Computed values

## Co₄Pd₃ (C2/m, monoclinic), Cu dopant on a Pd site (CuPd) (site 2 of 2), Cu doping level: 6.67%
DFT (PBEsol) results
remark: doubtful: the average over energy may be far from the value at the Fermi level itself, and can even change the other way
density of states within about 0.4 eV of the Fermi energy: 0.996 states/eV per atom
spin polarisation in the vicinity of the Fermi level: -62.01 %

## Nb₂VCN₂ (I4/mmm, tetragonal), neutral vacancy on the N sublattice (v_N), 30-atom supercell
DFT (PBE) results
avg. 1NN radial relaxation around the defect (+ outward, − inward): -0.077 angstrom
largest atomic shift in the host crystal: 0.287 angstrom

## WNbO₄ (Cmmm, orthorhombic), N dopant on an O site (NO) (next to 1 Nb and 2 W), N doping level: 25%
DFT (PBE) results
density of states within about 0.4 eV of the Fermi energy: 0.496 states/eV per atom

## Pd
r2SCAN meta-GGA results
density of states within about 0.2 eV of the Fermi energy: 1.994 states/eV per atom
average electron speed at the Fermi level: 3.000 10⁵ m/s

## ordered GeS₀.₅Te₀.₅ (Cm, monoclinic), (0 1 0) surface plane, thickness t = 10.1 Å
DFT (PBE) results
conduction band minimum below the vacuum level: 4.1 eV

## ordered Hf₀.₂₅Ti₀.₇₅O₂ (Cm, monoclinic), Nb dopant on a Ti site (NbTi) (site 1 of 3), 1 of 9 replaced
DFT (PBEsol) results
remark: doubtful
substitutional energy: 1.3 eV

## Ga₃Al₂PAs₄ (Cm, monoclinic), neutral O at an interstitial site (Oᵢ), 30-atom supercell, referenced to the pure elements
DFT (PBEsol) results
remark: doubtful: it relaxed to a cell whose proportions differ from the given one's by over 8%
defect formation enthalpy ΔH_f: -2.3 eV

## Rb₂KB₂Ta₃O₁₂ (Amm2, orthorhombic)
DFT-LDA results
remark: doubtful: it includes the strain energy of another functional's geometry
mixing enthalpy with respect to P6̄2m K₃B₂Ta₃O₁₂ and P6̄2m Rb₃B₂Ta₃O₁₂: 0.375 meV per atom

## NbNi₂Al (Fm3̄m, cubic), (1 1 0) surface plane, thickness t = 8.4 Å
PET-OMat-S (machine-learned potential) results
surface energy per unit area: 1.9 J/m^2

## InGaAlN₃ (P2₁, monoclinic), (0 0 1) surface plane, thickness t = 14.6 Å
DFT-LDA results
conduction band minimum below the vacuum level: 4.7 eV

## RuNbO₄ (Cmmm, orthorhombic)
DFT (PBEsol) results
remark: doubtful
largest atomic spin magnetic moment: 0.086 Bohr magnetons

## Heusler Co₂MnGa, neutral Mn-on-Co antisite (MnCo), 32-atom supercell
DFT (PBEsol) results
remark: doubtful
avg. 1NN radial relaxation around the defect (+ outward, − inward): 0.020 angstrom
largest atomic shift in the host crystal: 0.048 angstrom

## Ti₂CN (R3̄m, rhombohedral)
DFT (PBEsol) results
density of states within about 0.4 eV of the Fermi energy: 0.309 states/eV per atom

## Al5P2As2Sb (Imm2)
DFT-LDA results
atomic volume: 22 Å^3/atom

## Fe₃Ge₂ (P6̄m2, hexagonal), (112̄0) surface plane, thickness t = 5.9 Å
DFT (PBEsol) results
net magnetic moment μ: 1.1 μ_B/atom

## MoTe₂, As dopant on a Te site (AsTe) in a sheet, As doping level: 12.5%
r2SCAN meta-GGA results
net spin magnetic moment per cell: 1 Bohr magnetons
largest atomic spin magnetic moment: 0.251 Bohr magnetons

## WMo3C4 (P63/mmc)
PW91 results
density of states within about 0.4 eV of the Fermi energy: 0.350 states/eV per atom

## TaSSe (P6₃mc, hexagonal), neutral H at an interstitial site (Hᵢ), 24-atom supercell
PBE+D3(BJ) results
largest atomic shift in the host crystal: 0.133 angstrom

## TiTaNbC3 (Imm2), (010) surface, 6.7 Å film
DFT (PBE) results
density of states within about 0.2 eV of the Fermi energy: 0.268 states/eV per atom

## B₆As (R3̄m, rhombohedral), Si dopant on a B site (SiB) (next to 6 B), 1 of 24 replaced
PBE+D3(BJ) results
remark: doubtful: it includes the strain energy of another functional's geometry
substitutional energy: 2.1 eV

## alpha′-Ga₂S₃ (Cc, monoclinic), (0 1 0) surface plane, thickness t = 12.8 Å
DFT (PBEsol) results
VBM depth below vacuum: 5.9 eV

## TiN, (0 0 1) surface plane, thickness t = 8.3 Å
DFT-LDA results
electron work function: 3.1 eV
experiment: TiN (Fm-3m): work function 4.7 eV

## Sn2GeSeTe2 (P3m1), (11-20) surface, 4.3 Å film
SCAN results
conduction band minimum below the vacuum level: 3.8 eV

## Be4CuCd (F-43m), neutral Cu-on-Be antisite, 24-atom cell
DFT (PBE) results
density of states within about 0.4 eV of the Fermi energy: 0.138 states/eV per atom

## InAlO3 (C2/m), (100) surface, 12.8 Å film
PBE+D3(BJ) results
surface energy per unit area: 0.7 J/m^2

## SnC (Fm-3m), (001) surface, 7.1 Å film
DFT (PBEsol) results
mean nearest-neighbour distance: 2.337 angstrom
height difference between the highest and lowest nuclei in the film: 4.712 angstrom
smallest interatomic separation: 2.318 angstrom

## Ge₂BiSb₃Te₈ (Pm, monoclinic)
r2SCAN meta-GGA results
remark: doubtful: it includes the strain energy of another functional's geometry
E_f: -0.1 eV atom⁻¹

## ordered TiSi₀.₅Ge₁.₅ (C2, monoclinic), (1 0 0) surface plane, thickness t = 6.5 Å
DFT (PBEsol) results
remark: doubtful: it includes the strain energy of another functional's geometry
surface energy per unit area: 1.7 J/m^2

## ScZnAlO₄ (R3m, rhombohedral), Ag dopant on a Zn site (AgZn), 1 of 4 replaced
DFT (PBEsol) results
substitutional energy: 4.1 eV

## MgHgZnS₃ (P3m1, trigonal), (112̄0) surface plane, thickness t = 6.0 Å
RPBE+U results
remark: doubtful: it includes the strain energy of another functional's geometry
surface energy per unit area: 0.3 J/m^2

## ordered Hf₀.₅Zr₀.₅O₂ (P2₁/c, monoclinic), (0 0 1) surface plane, thickness t = 5.4 Å
DFT (PBE) results
conduction band minimum below the vacuum level: 3.1 eV

## Mg₅ZnO₆ (C2/m, monoclinic), (1 0 0) surface plane, thickness t = 6.3 Å
DFT (PBEsol) results
conduction band minimum below the vacuum level: 2.0 eV